{"formula": "Si(100)-(2×1):Cl with one Cl on each dimer atom", "case": "etch step Cl(g) → Cl (on its neighbour Si), with none of the surface's bonds parted (the first reaction of Cl• near the Si-Si back bond of (*O)(*Si)(*SiCl)SiCl; O inserted in one of its back bonds), surface area of 1.18 nm² per cell", "xc": "RPBE//r²SCAN+rVV10", "remark": "r2SCAN+rVV10 missed its lab check on barriers; a structure isn't fully relaxed; another bond may react more easily; its electronic state is in doubt; semilocal DFT tends to lower or remove radicals' barriers; the etchant has already bound at the start; the path was followed in a higher electronic state; the saddle covers only part of the step; the saddle may be that of another motion", "reverse barrier [eV]": 0.06}
{"formula": "WSi2", "sg": "I4/mmm", "case": "free-standing 1.14 nm thick (110) film, 5 atomic layers, with 5.6 O atoms/nm² adsorbed in an ordered layer on the top face, 300 K, current along [1-10]", "xc": "RPBE on rescaled r²SCAN geometries", "remark": "not checked against measurements", "ballistic conductance per width [G₀/nm]": 5.49, "ballistic conductance per cross-sectional area [×10¹⁵ S/m²]": 0.371, "ratio to the bulk's ballistic conductance per area": 2.79, "ratio to the bulk's conductivity (at the same constant relaxation time)": 1.10, "ratio to the clean film's ballistic conductance (along the same crystal direction)": 0.849}
{"formula": "6-atom Ni cluster on the Ir(111) surface", "case": "most favorable adsorption geometry found, cluster unreacted with the surface", "xc": "r²SCAN+rVV10", "remark": "this method missed its lab check", "binding energy per atom against isolated adatoms (positive if bound) [eV]": 0.37, "energy to detach one atom as an isolated adatom [eV]": 0.64, "energy per atom relative to the bulk metal [eV]": 0.41, "binding energy per atom against free atoms (positive if bound) [eV]": 4.43, "energy to split into adsorbed clusters of 4 and 2 atoms [eV]": 1.14, "energy to split into adsorbed clusters of 3 and 3 atoms [eV]": 0.78}
{"formula": "amorphous Ga-Zn oxide (Ga:Zn = 1:1)", "case": "O atom (bonded to 2 Ga and 1 Zn; 3.67 Å from the defect) at an O vacancy with one H 2.8 Å away (charge -1; as H on metal; the missing O was bonded to 2 Ga and 1 Zn; the metals nearest to the vacant site are Ga at 1.5 Å, Zn at 1.9 Å, Ga at 2.1 Å, Zn at 3.3 Å and Ga at 3.4 Å)", "xc": "HSE06 on r²SCAN geometries", "remark": "such values missed their lab check; a learned potential made the glass; metals trap two of the electrons", "quadrupole coupling C_Q of ¹⁷O [MHz]": 5.98}
{"formula": "reconstructed β-Si3N4(0001) surface, free of adsorbates", "case": "one impact of a neutral 15 eV Ar atom, impinging along the normal, 0.1 Å from the highest Si atom, its line 0.10 Å from an Si 0.6 Å down from the top and 1.66 Å from an N at the top, 0 K slab, depth counted downward from the host's highest atom, negative above it", "xc": "r²SCAN molecular dynamics", "remark": "one trajectory, not a mean", "depth of the projectile (at 68 fs) [Å]": -1.40, "depth of the projectile (at 87.8 fs) [Å]": -2.03, "depth of the projectile (at 106.7 fs) [Å]": -2.64, "depth of the projectile (at 125.1 fs) [Å]": -3.23}
{"formula": "zinc-blende AlP", "sg": "F-43m", "case": "Cr on Al's site, charge +1, 2 unpaired electrons, no free-carrier scattering", "xc": "HSE06 (partly with r²SCAN force constants) + T-matrix and Boltzmann transport", "remark": "the same calculation in r2SCAN missed its lab check on dopants that give free carriers; the defect's scattering is probably a little low; leaves out scattering by the defect's spin or reorientation", "threshold defect concentration (lowering the lattice thermal conductivity at 300 K by 10%) [cm⁻³]": 1.3e+19, "threshold defect concentration (lowering the lattice thermal conductivity at 300 K by 50%) [cm⁻³]": 1.8e+20}
{"formula": "the second intermediate in the aqueous cleavage of the Si-C bond of SiF3-CH2Si(OH)3 (a cluster model of SiC or SiCO) by HF2⁻", "case": "3 further explicit waters, etchant at 1 mol/L, associative path; at this point: adduct", "xc": "ωB97M-V/SMD//B3LYP-D4", "Si-C Wiberg bond order (bond to the leaving group)": 0.65, "intrinsic atomic orbital charge on the central Si [e]": 1.91, "intrinsic atomic orbital charge on the leaving C [e]": -1.19}
{"formula": "3C-carborundum", "case": "P_i center, defects of charge +1 at 1 × 10²⁰ cm⁻³, no scattering by free electrons or holes", "xc": "PBEsol (partly with r²SCAN force constants) + T-matrix and Boltzmann transport", "remark": "the same calculation in r2SCAN missed its lab check on dopants that give free carriers; the defect's scattering is probably a little low; from a small supercell, whose images affect the defect strongly", "mean phonon-defect scattering rate from the force-constant change alone (2 THz) [ns⁻¹]": 0.72, "mean phonon-defect scattering rate from the force-constant change alone (3 THz) [ns⁻¹]": 4.9, "mean phonon-defect scattering rate from the force-constant change alone (4 THz) [ns⁻¹]": 26, "mean phonon-defect scattering rate from the force-constant change alone (6 THz) [ns⁻¹]": 250, "mean phonon-defect scattering rate from the force-constant change alone (8 THz) [ns⁻¹]": 190, "mean phonon-defect scattering rate from the force-constant change alone (12 THz) [ns⁻¹]": 140}
{"formula": "gaseous SnBrI3", "case": "name: bromotriiodotin", "xc": "binary-encounter-Bethe (BEB) theory on G0W0 levels//ωB97X-D3(BJ)", "remark": "not checked against measurements", "electron-impact ionization rate coefficient (Maxwellian electrons, kT = 2 eV) [m³/s]": 1.1e-15, "electron-impact ionization rate coefficient (Maxwellian electrons, kT = 3 eV) [m³/s]": 8.5e-15, "electron-impact ionization rate coefficient (Maxwellian electrons, kT = 5 eV) [m³/s]": 4.9e-14, "electron-impact ionization rate coefficient (Maxwellian electrons, kT = 10 eV) [m³/s]": 2.2e-13}
{"formula": "B diffusion in bulk Rh", "xc": "r²SCAN", "remark": "this method missed its lab check", "activation energy including any defect formation [eV]": 2.17}
{"formula": "bare W(110)", "case": "ordered monolayer of the phosphonic acid C11H23O3P (R-PO(OH)2 → RPO3H* + ½ H2, R = undec-10-enyl), 4.04 molecules per nm², 2 per cell", "xc": "r²SCAN+rVV10 on rev-vdW-DF2 geometries", "remark": "not checked against measurements", "reaction energy per molecule (from the uncoated surface and the gas, negative if favourable) [eV]": -3.76, "work function of the uncoated surface [eV]": 5.02}
{"formula": "perovskite SrTiO3:Ba (4 Ba_Sr per 8 f.u.)", "case": "one quasi-random cell, (110) film at 0% biaxial strain, space group Cc", "xc": "r²SCAN+rVV10", "remark": "not checked against measurements; for one orientation of the dopants", "mean bond length of Sr [Å]": 2.764, "shortest bond of Sr [Å]": 2.677, "effective coordination number of Sr": 11.8, "largest displacement of Sr from its ideal site [Å]": 0.11, "mean bond length of Ba [Å]": 2.814, "shortest bond of Ba [Å]": 2.743}